DFT results

MnNiRhGe (space group F-43m) by r2SCAN → calculated density 9.21 g/cc, energy relative to competing phases 67 meV/atom, cohesive energy E$_{c}$ 4.68 eV atom⁻¹, density of states at the Fermi level 0.85 per eV per atom
hexagonal Sr$_{2}$CdF$_{6}$ (space group P$\bar{6}$2m) by r2SCAN → calculated density 5.50 g/cc, energy relative to competing phases 46 meV/atom, cohesive energy E$_{c}$ 4.72 eV atom⁻¹
hexagonal Ta$_{3}$W$_{2}$B$_{4}$C$_{3}$ (space group P$\bar{6}$m2) by r2SCAN → calculated density 13.92 g/cc, cohesive energy E$_{c}$ 7.76 eV atom⁻¹, density of states at the Fermi level 0.22 per eV per atom
monoclinic K$_{2}$SrSnI$_{6}$ (space group C2) by r2SCAN → calculated density 3.63 g/cc, cohesive energy E$_{c}$ 2.83 eV atom⁻¹
orthorhombic Ca$_{3}$Fe$_{2}$O$_{5}$Cl$_{2}$ (space group Fmm2) by r2SCAN → calculated density 3.68 g/cc, energy relative to competing phases 14 meV/atom, cohesive energy E$_{c}$ 5.19 eV atom⁻¹
monoclinic Pt$_{2}$Al (space group C2/m) by PBE → calculated density 15.32 g/cc, energy relative to competing phases 51 meV/atom, cohesive energy E$_{c}$ 5.64 eV atom⁻¹, density of states at the Fermi level 0.35 per eV per atom
cubic copper(I) tetracyanoborate (space group P$\bar{4}$3m) by r2SCAN → calculated density 1.90 g/cc, energy relative to competing phases 492 meV/atom, cohesive energy E$_{c}$ 5.76 eV atom⁻¹ [experimental value: density 1.94 g/cm³ (experimental density, not X-ray)]
tetragonal Sr$_{2}$LaSiCl$_{3}$ (space group P4/mmm) by r2SCAN → calculated density 3.33 g/cc, energy relative to competing phases 112 meV/atom, cohesive energy E$_{c}$ 4.26 eV atom⁻¹, density of states at the Fermi level 0.04 per eV per atom
orthorhombic Zn$_{2}$SiS$_{4}$ (space group Pmc2$_{1}$) by r2SCAN → calculated density 3.29 g/cc, energy relative to competing phases 9 meV/atom, cohesive energy E$_{c}$ 3.65 eV atom⁻¹
monoclinic Al$_{2}$B$_{2}$P$_{2}$O$_{11}$ (space group C2) by r2SCAN → calculated density 1.74 g/cc, cohesive energy E$_{c}$ 6.10 eV atom⁻¹
tetragonal KCo$_{2}$SeS (space group I4mm) by r2SCAN → calculated density 4.54 g/cc, energy relative to competing phases 40 meV/atom, cohesive energy E$_{c}$ 3.82 eV atom⁻¹, density of states at the Fermi level 0.41 per eV per atom
tetragonal OsGa$_{3}$ (space group P4$_{2}$/mnm) by PBE → calculated density 9.04 g/cc, energy relative to competing phases -144 meV/atom, cohesive energy E$_{c}$ 4.32 eV atom⁻¹
tetragonal Ca$_{2}$CdN$_{2}$ (space group I4/mmm) by r2SCAN → calculated density 4.28 g/cc, energy relative to competing phases 4 meV/atom, cohesive energy E$_{c}$ 3.65 eV atom⁻¹
tetragonal YAu$_{2}$ (space group I4/mmm) by PBE → calculated density 12.57 g/cc, energy relative to competing phases -75 meV/atom, cohesive energy E$_{c}$ 4.30 eV atom⁻¹, density of states at the Fermi level 0.38 per eV per atom
tetragonal NiBe$_{7}$C$_{2}$ (space group I4/mmm) by r2SCAN → calculated density 3.28 g/cc, energy relative to competing phases 61 meV/atom, cohesive energy E$_{c}$ 4.88 eV atom⁻¹, density of states at the Fermi level 0.06 per eV per atom
HfTiV4 (space group F-43m) by PBE → calculated density 7.59 g/cc, energy relative to competing phases 67 meV/atom, cohesive energy E$_{c}$ 5.47 eV atom⁻¹, density of states at the Fermi level 2.64 per eV per atom
orthorhombic Cs$_{2}$Pd$_{3}$Se$_{4}$ (space group Fmmm) by r2SCAN → calculated density 5.62 g/cc, energy relative to competing phases -84 meV/atom, cohesive energy E$_{c}$ 3.51 eV atom⁻¹
FeGa2Se4 (space group P-42m) by r2SCAN → calculated density 5.00 g/cc, energy relative to competing phases 3 meV/atom, cohesive energy E$_{c}$ 3.54 eV atom⁻¹
tetragonal BeSiSe$_{3}$ (space group I$\bar{4}$2d) by r2SCAN+rVV10 → calculated density 4.30 g/cc, energy relative to competing phases 41 meV/atom, cohesive energy E$_{c}$ 4.00 eV atom⁻¹
Na3SrTaO5 (space group P-1) by r2SCAN → calculated density 5.18 g/cc, energy relative to competing phases 23 meV/atom, cohesive energy E$_{c}$ 5.31 eV atom⁻¹
orthorhombic antimony nitride (space group Pnma) by r2SCAN+rVV10 → calculated density 5.96 g/cc, energy relative to competing phases 333 meV/atom, cohesive energy E$_{c}$ 3.49 eV atom⁻¹
BaCu2SnSe4 (space group Ama2) by r2SCAN+rVV10 → calculated density 5.56 g/cc, energy relative to competing phases 4 meV/atom, cohesive energy E$_{c}$ 3.97 eV atom⁻¹ [experimental value: density 5.555 g/cm³ (orthorhombic, calculated from X-ray cell)]
trigonal Bi$_{4}$Be$_{3}$O$_{3}$ (space group P321) by r2SCAN+rVV10 → calculated density 6.72 g/cc, cohesive energy E$_{c}$ 4.69 eV atom⁻¹, density of states at the Fermi level 0.027 per eV per atom
cubic LuPb$_{3}$ (space group Pm$\bar{3}$m) by r2SCAN → calculated density 11.77 g/cc, energy relative to competing phases 42 meV/atom, cohesive energy E$_{c}$ 3.42 eV atom⁻¹, density of states at the Fermi level 0.62 per eV per atom
orthorhombic RbCuZrS$_{3}$ (space group Cmmm) by r2SCAN+rVV10 → calculated density 4.14 g/cc, energy relative to competing phases 10 meV/atom, cohesive energy E$_{c}$ 4.86 eV atom⁻¹
LuHfS2 (space group P63/mmc) by PBE → calculated density 9.39 g/cc, energy relative to competing phases 85 meV/atom, cohesive energy E$_{c}$ 5.75 eV atom⁻¹, density of states at the Fermi level 0.44 per eV per atom
SrAlSbTe4 (space group P21/m) by r2SCAN → calculated density 4.81 g/cc, energy relative to competing phases 83 meV/atom, cohesive energy E$_{c}$ 3.19 eV atom⁻¹
triclinic BaGa$_{2}$SiSe$_{6}$ (space group P1) by r2SCAN+rVV10 → calculated density 4.94 g/cc, energy relative to competing phases -11 meV/atom, cohesive energy E$_{c}$ 3.99 eV atom⁻¹ [experimental value: BaGa2SiSe6 (trigonal, R3): density 4.984 g/cm³ (X-ray density)]
cubic Ti$_{2}$NbAl (space group Fm$\bar{3}$m) by PBE → calculated density 5.31 g/cc, energy relative to competing phases 55 meV/atom, cohesive energy E$_{c}$ 5.47 eV atom⁻¹, density of states at the Fermi level 0.92 per eV per atom
Ag1 O5 Rb3 Sn1 (space group P-1) by r2SCAN+rVV10 → calculated density 4.73 g/cc, energy relative to competing phases 41 meV/atom, cohesive energy E$_{c}$ 3.70 eV atom⁻¹
triclinic CuPtF$_{6}$ (space group P$\bar{1}$) by r2SCAN+rVV10 → calculated density 6.60 g/cc, energy relative to competing phases -70 meV/atom, cohesive energy E$_{c}$ 3.62 eV atom⁻¹
orthorhombic Na$_{2}$PdTe (space group Cmcm) by r2SCAN → calculated density 4.78 g/cc, cohesive energy E$_{c}$ 2.88 eV atom⁻¹